anti-K2NiF4-type Ba4As2O
functional: r2SCAN with spin–orbit coupling
remark: The undoped crystal's own electrons and holes change the coefficient by 10 μV/K or more up to 10¹⁸ per cm³ at 900 K, and the second set's often at heavier doping and lower temperature too. Those values hang on the gap, and on giving electrons and holes the same relaxation time. r2SCAN usually makes a gap too narrow. HSE06 gives these bands a gap of 1.13 eV
undoped conductivity over relaxation time (600 K): 0.00060 ×10¹⁸ per Ω m s
undoped conductivity over relaxation time (900 K): 0.022 ×10¹⁸ per Ω m s

rhombohedral ZnGaPS (space group R3m, no. 160), temperature: 600 K
functional: r²SCAN
cubic forces at classical thermal displacements percent of harmonic: 24
four phonon percent of heat carrying phonons scattering: 19
tunnelling percent of conductivity: 1